{"compound": "cubic GaAs", "system": "(O_As + v_As) complex, net spin 0 μB at charge 0 and 1 μB at charge -1", "method": "r2SCAN", "remark": "one charge is never the lowest (negative U); the same atoms are lower as another defect; such values missed their lab check", "spectral width of the emission at T = 0 K (h⁺ capture, initial q = -1) [eV]": 0.15}